Computed values

Ag₂CuNi₅Ru₄ (Cm, no. 8), Cm-ordered, unlike-pair fraction 44% by hybrid DFT (HSE06) -> calculated bandgap 0.00 eV